First-principles data

SnMg$_4$SiO$_8$ (F$\bar{4}$3m, #216), -1.5% biaxial strain in the (001) plane; PBE0@PBE; calculated direct band gap: 5.580 eV